Computed values

Crystal  System  Functional  Remark  Result
amorphous InZnO_x (In/Zn = 1/5)  O atom (bonded to 1 In and 2 Zn; 3.70 Å from the defect) at interstitial H (charge +1; as a hydroxyl; nearest metals Zn at 2.3 Å, Zn at 2.4 Å, Zn at 2.5 Å, Zn at 2.5 Å and Zn at 2.8 Å)  HSE06 on r²SCAN geometries  such values missed their lab check; a learned potential made the glass  C_Q (e²qQ/h) of ¹⁷O 3.41 MHz
amorphous InGaO_x (In/Ga = 3/1)  O atom (bonded to 3 In and 1 Ga at 2.10 to 2.25 Å), melt-quench model no. 8, without defects  HSE06 on r²SCAN geometries  such values missed their lab check; a learned potential made the glass  C_Q (e²qQ/h) of ¹⁷O 2.09 MHz
amorphous oxide with a metal composition of In:Ga:Zn = 2:3:1  O atom (bonded to 2 In and 2 Zn at 1.90 to 2.23 Å), melt-quench model no. 6, without defects  HSE06 on r²SCAN geometries  such values missed their lab check; a learned potential made the glass  C_Q (e²qQ/h) of ¹⁷O -1.86 MHz
amorphous GaZnO_x (Ga/Zn = 1/1)  O atom (bonded to 2 Ga and 1 Zn; 2.63 Å from the defect) at an O vacancy holding two H (charge 0; as two H on metals; the missing O was bonded to 2 Ga and 1 Zn; nearest metals Ga at 1.8 Å, Zn at 2.0 Å, Zn at 3.0 Å, Zn at 3.1 Å and Ga at 3.2 Å)  r²SCAN  such values missed their lab check; a learned potential made the glass; includes a lasting rearrangement of the glass  C_Q (e²qQ/h) of ¹⁷O 5.50 MHz; asymmetry parameter of the nuclear quadrupole interaction 0.29
amorphous GaZnO_x (Ga/Zn = 1/2)  O atom (bonded to 2 Ga and 1 Zn; 3.20 Å from the defect) at interstitial H (charge +1; as a hydroxyl; nearest metals Ga at 2.3 Å, Zn at 2.4 Å, Ga at 2.4 Å, Ga at 2.6 Å and Zn at 2.7 Å)  LAK on r²SCAN geometries  such values missed their lab check; a learned potential made the glass  C_Q (e²qQ/h) of ¹⁷O 4.97 MHz
amorphous oxide with a metal composition of In:Ga:Zn = 1:1:2  O atom (bonded to 2 Ga and 2 Zn; to 1 In, 1 Ga and 2 Zn without the defect; 2.94 Å from the defect) at interstitial H (charge -1; as a hydroxyl; nearest metals Zn at 2.4 Å, In at 2.6 Å, In at 2.7 Å, Ga at 2.9 Å and Zn at 2.9 Å)  r²SCAN  such values missed their lab check; a learned potential made the glass; it may ionize in a larger cell; metals trap two of the electrons, and in HSE06 such forms are almost never as stable as charge +1; includes a lasting rearrangement of the glass  C_Q (e²qQ/h) of ¹⁷O 2.47 MHz; asymmetry parameter of the nuclear quadrupole interaction 0.85
amorphous GaZnO_x (Ga/Zn = 2/1)  O atom (bonded to 2 Ga and 1 Zn; to 2 Ga and 2 Zn without the defect; 3.65 Å from the defect) at interstitial H (charge +1; as a hydroxyl; nearest metals Ga at 2.3 Å, Zn at 2.6 Å, Zn at 2.6 Å, Ga at 3.1 Å and Zn at 3.1 Å)  HSE06 on r²SCAN geometries  such values missed their lab check; a learned potential made the glass  C_Q (e²qQ/h) of ¹⁷O -4.85 MHz
amorphous oxide with a metal composition of In:Ga:Zn = 4:2:3  O atom (bonded to 4 In; 2.38 Å from the defect) at an O vacancy holding one H (charge -1; as H on metal; the missing O was bonded to 3 In and 1 Zn; nearest metals In at 2.0 Å, In at 2.0 Å, Zn at 2.3 Å, In at 2.7 Å and Zn at 3.2 Å)  r²SCAN  such values missed their lab check; a learned potential made the glass; it may ionize in a larger cell; metals trap two of the electrons, and in HSE06 such forms are almost never as stable as charge +1  C_Q (e²qQ/h) of ¹⁷O -4.43 MHz; asymmetry parameter of the nuclear quadrupole interaction 0.69